{"compound": "monoclinic Ni₈Ge₂As", "space_group": "C2/m", "method": "r2SCAN", "resistivity times mean free path along worst axis [×10⁻¹⁶ Ω m²]": 18.3}
{"compound": "monoclinic Eu(SO₄)Cl", "space_group": "P2₁/c", "method": "r2SCAN", "resistivity times mean free path along worst axis [×10⁻¹⁶ Ω m²]": 393, "spin polarisation of current [%]": 100}